Simulation summary

[DFT-r2SCAN] LaNi5Si3 in Cmcm: states at the Fermi level per eV per atom of its element (La 5d) = 0.46, states at the Fermi level per eV per atom of its element (La 4f) = 0.058, states at the Fermi level per eV per atom of its element (Ni 3d) = 0.42, states at the Fermi level per eV per atom of its element (Si 3p) = 0.29
[DFT-r2SCAN] Sc2Rh4InGa in P4/mmm, no. 123: states at the Fermi level per eV per atom of its element (Sc 3d) = 0.16, states at the Fermi level per eV per atom of its element (Rh 4d) = 0.11, states at the Fermi level per eV per atom of its element (In 5s) = 0.004, states at the Fermi level per eV per atom of its element (In 5p) = 0.17, states at the Fermi level per eV per atom of its element (Ga 4s) = 0.004, states at the Fermi level per eV per atom of its element (Ga 4p) = 0.13
[DFT-r2SCAN] Zr4TiRu5 in P4/mmm: states at the Fermi level per eV per atom of its element (Zr 4d) = 0.24, states at the Fermi level per eV per atom of its element (Ti 3d) = 0.32, states at the Fermi level per eV per atom of its element (Ru 4d) = 0.17
[DFT-r2SCAN] Sr4ZnIn3 in P4/mmm: states at the Fermi level per eV per atom of its element (Sr 4d) = 0.47, states at the Fermi level per eV per atom of its element (Zn 3d) = 0.005, states at the Fermi level per eV per atom of its element (In 5s) = 0.044, states at the Fermi level per eV per atom of its element (In 5p) = 0.65
[DFT-r2SCAN] Ba4MgSn3O12 in Im-3m, no. 229: states at the Fermi level per eV per atom of its element (Ba 5d) = 0.044, states at the Fermi level per eV per atom of its element (Sn 5s) = 0.001, states at the Fermi level per eV per atom of its element (Sn 5p) = 0.013, states at the Fermi level per eV per atom of its element (O 2p) = 0.82
[DFT-r2SCAN] HfNb4Sb4 in I4/m, no. 87: states at the Fermi level per eV per atom of its element (Hf 5d) = 0.44, states at the Fermi level per eV per atom of its element (Nb 4d) = 0.69, states at the Fermi level per eV per atom of its element (Sb 5s) = 0.014, states at the Fermi level per eV per atom of its element (Sb 5p) = 0.12
[DFT-r2SCAN] Ni9PdAl2 in P4/mmm, no. 123: states at the Fermi level per eV per atom of its element (Ni 3d) = 0.78, states at the Fermi level per eV per atom of its element (Pd 4d) = 0.64, states at the Fermi level per eV per atom of its element (Al 3p) = 0.16
[DFT-r2SCAN] SrYAuSi3 in Fmmm: states at the Fermi level per eV per atom of its element (Sr 4d) = 0.62, states at the Fermi level per eV per atom of its element (Y 4d) = 0.92, states at the Fermi level per eV per atom of its element (Au 5d) = 0.068, states at the Fermi level per eV per atom of its element (Si 3p) = 0.15
[DFT-r2SCAN] Co2ZrIn in Fm-3m: states at the Fermi level per eV per atom of its element (Co 3d) = 0.27, states at the Fermi level per eV per atom of its element (Zr 4d) = 0.27, states at the Fermi level per eV per atom of its element (In 5s) = 0.009, states at the Fermi level per eV per atom of its element (In 5p) = 0.16
[DFT-r2SCAN] Ni2Zn in P2/m, no. 10: states at the Fermi level per eV per atom of its element (Ni 3d) = 0.95, states at the Fermi level per eV per atom of its element (Zn 3d) = 0.012
[r2SCAN+rVV10] BaCa3Pt in P-1, no. 2: states at the Fermi level per eV per atom of its element (Ba 5d) = 1.08, states at the Fermi level per eV per atom of its element (Ca 3d) = 0.41, states at the Fermi level per eV per atom of its element (Pt 5d) = 0.047
[DFT-r2SCAN] Ca2AgAl in P4/mmm, no. 123: states at the Fermi level per eV per atom of its element (Ca 3d) = 0.52, states at the Fermi level per eV per atom of its element (Ag 4d) = 0.037, states at the Fermi level per eV per atom of its element (Al 3p) = 0.72